Q: What does Stillinger-Weber (force field) give for ordered CdSe0.5S0.5 (P-4m2)?
A: The energy of mixing from CdS and CdSe in the F-43m structure is 5.056 meV/atom.